Q: What does r2SCAN give for cubic NiPt2 [Fm-3m, #225]?
A: The DOS within ~0.2 eV of E_F is 0.670 states/eV per atom, the Fermi-surface average of v_F is 3.312 10⁵ m/s, the spin polarization ratio near the Fermi energy is -38.53 % and the maximum spin magnetic moment on a single atom is 1.191 Bohr magnetons.

Q: What does LDA give for orthorhombic Mo3S8W [Pmm2, #25] (biaxial ε_∥ = +0.75%, (010) plane)?
A: The calculated E_g^dir is 1.371 eV.

Q: What does PET-OMat-S (machine-learned potential) give for Ni2TeCS2 [P21]?
A: The lowest zone-center optical phonon frequency (negative if imaginary) is 49.30 cm⁻¹.

Q: What does PBE give for an isolated sheet of BiNbS2Se2 (strained +3% along both in-plane axes) (remark: doubtful)?
A: The EA is 5.1 eV.

Q: What does PET-OMAD-S+D3(BJ) (machine-learned potential) give for trigonal Ga3InSSe3 [P3m1, #156]?
A: The K_0 is 39 GPa.

Task: estimate the RPBE result for Cd2SSe [P-4m2].
Answer: G_H 16.23 GPa, Hill-averaged Young's modulus 43.88 GPa, single-crystal elastic constant C11 78.13 GPa, single-crystal elastic constant C12 28.54 GPa and single-crystal elastic constant C13 43.06 GPa

Q: What does rigid-ion Morse (force field) give for rhombohedral GeMg2O6Sn [R3, #146]?
A: The mean atomic volume is 11 Å3/atom.

Q: What does PBE give for rhombohedral As2SrZr [R-3m, #166]?
A: The mean atomic volume is 25 Å3/atom.

Q: What does r2SCAN give for rhombohedral CoOPtSe [R3m, #160] (+0.75% uniaxial strain parallel to [1-100])?
A: The calculated band gap is 0.0 eV.

Task: estimate the PET-MAD-S 1.6 (machine-learned potential) result for tetragonal AlCuGeSe4 [I-4, #82].
Answer: mean atomic volume 23 Å3/atom

Q: What does PBEsol give for monoclinic CeLi2Se4Y [C2/m, #12] (remark: doubtful: the average over energy may be far from the value at the Fermi level itself, and can even change the other way)?
A: The spin polarization ratio near the Fermi energy is 94.24 %.

Q: What does PBE give for tetragonal GaO3Sc [I4/mcm, #140]?
A: The mean atomic volume is 11 Å3/atom.